Simulation summary

Compound; System; Theory; Remark; Result
NH2NH adsorbed on Rh(211); -; r²SCAN+rVV10//rev-vdW-DF2; "the same calculation in rev-vdW-DF2 missed its lab check; the slab's lower magnetic state isn't used"; formation energy w.r.t. NH3(g) + H2(g) 0.29 eV
Cl on O's site in amorphous In-Ga oxide (In:Ga = 1:2); at an O site originally bonded to Ga at 1.94 Å, Ga at 1.97 Å, In at 2.19 Å, Fermi level at the conduction band minimum, against ½Cl2 and ½O2; HSE06 hybrid DFT; "a learned potential made the glass; not checked against measurements; one site in one model; includes a lasting rearrangement of the glass"; energy of formation for charge state -1 2.84 eV
SiH2I adsorbed on Co/Si-terminated CoSi(100); -; optB88-vdW//rev-vdW-DF2; the same calculation in rev-vdW-DF2 missed its lab check; ΔE_f (vs. SiH4(g), HI(g), H2(g)) -2.54 eV
cyclo[C(CHC)CHCHCHCH] adsorbed on Al-terminated RuAl(100); -; RPBE//rev-vdW-DF2; the same calculation in rev-vdW-DF2 missed its lab check; formation energy w.r.t. CH4(g) + H2(g) 10.10 eV
N on O's site in amorphous In-Ga-Zn oxide (In:Ga:Zn = 2:3:1); at an O site originally bonded to Ga at 1.84 Å, Ga at 1.85 Å, In at 2.16 Å, Fermi level at the conduction band minimum, against ½N2 and ½O2; r2SCAN meta-GGA; "a learned potential made the glass; not checked against measurements, and a related check on crystals missed; a single hole may be bound too weakly; one site in one model"; energy of formation for charge state 0 4.57 eV
Cl on O's site in amorphous In-Ga-Zn oxide (In:Ga:Zn = 1:3:2); at an O site originally bonded to Ga at 1.85 Å, In at 2.09 Å, In at 2.09 Å, Fermi level at the conduction band minimum, against ½Cl2 and ½O2; HSE06 hybrid DFT; "a learned potential made the glass; not checked against measurements; one site in one model; in a larger cell the conduction band may take its electrons"; energy of formation for charge state -1 3.22 eV
interstitial N2 in amorphous In-Zn-O (In:Zn = 1:2); vs. gas-phase N2, Fermi level set to the CB edge, site by a void, relaxed structure for q = 0: N2 molecule, zero metal coordination on each N; HISS; "a learned potential made the glass; not checked against measurements; without dispersion; one site in one model"; energy of formation for charge state 0 1.48 eV
Al(dmap)I adsorbed on Al-terminated θ-CuAl2(001); dmap: 1-dimethylamino-2-propoxide; rev-vdW-DF2; this method missed its lab check; formation energy (against Al(s), CH4(g), H2O(g), NH3(g), HI(g) and H2(g)) 0.35 eV
Al(dmap)(CH3) adsorbed on Cu(111); dmap: 1-dimethylamino-2-propoxide; RPBE//rev-vdW-DF2; the same calculation in rev-vdW-DF2 missed its lab check; formation energy relative to Al(s), CH4(g), H2O(g), NH3(g) and H2(g) 5.28 eV
SiH3SiH2 adsorbed on Mo(110) precovered with 6.2 Br per nm²; 1.12 nm² cell; rev-vdW-DF2; "this method missed its lab check on clean surfaces; an adsorbed state may be short-lived"; "formation energy w.r.t. SiH4(g) + H2(g) -1.28 eV; coverage-induced change in adsorption energy from the clean surface (positive if weaker) 0.96 eV"
interstitial H near the interface of Si4O5N2 on Si(001); 1.3 Å into the Si from interface 1, bonded to 1 Si at charge +1, bonded to 1 Si at charge -1, Fermi level at the VBM of Si, against H2 molecules; HISS; "one site in one model; a lower state of another sort isn't counted; not checked against measurements"; formation energy for a defect charge of 0 1.09 eV
cyclo[C(C(CH3)2)CHCHC(CH3)CHCH]/Ru(10-11) adsorption system; -; r²SCAN+rVV10//rev-vdW-DF2; the same calculation in rev-vdW-DF2 missed its lab check; formation energy w.r.t. CH4(g) + H2(g) 6.56 eV